Computed values

[revPBE+D3] CeB6 [Pm-3m]: lattice constant a = 4.076 Å; vs experiment: a = 4.14 Å (CaB6 type (D21))
[PBE+D3] BaSm2Ti4O12 [No. 6]: lattice constant a = 12.190 Å, lattice constant b = 7.622 Å, unit cell dimension c = 22.491 Å, angle between the a and c axes = 90.36 °